DFT results

c-elemental silicon, Ru interstitial, charge 0, spin 1, about Td symmetry, nucleus: Si with 4 Si at 2.33 to 2.39 Å and 1 Ru at 2.44 Å, 2.44 Å from the atom with the most spin, mean of 4 alike by HSE06 → spin-up minus spin-down electron count in the atom's Voronoi cell 0.115 electrons, spin-up minus spin-down s occupation in the atom's PAW sphere 0.003 electrons, p-orbital spin population in the atom's PAW sphere 0.050 electrons, d contribution to the site's PAW-sphere spin magnetisation -0.002 electrons